First-principles data

## AlSi12C12NH [P-3m1]
r2SCAN+rVV10 results
depth of a free layer's highest filled level below the vacuum's: 1.62 eV
calculated excess of a free layer's least direct gap over its band gap: 0.82 eV
calculated excess of a free layer's band gap over the crystal's: 0.08 eV